{"formula": "CaNiRuAs2", "sg": "I-4m2", "xc": "r²SCAN", "Ni atomic magnetic moment μ(Ni) [μB]": 0.21, "Ru atomic magnetic moment μ(Ru) [μB]": 0.14}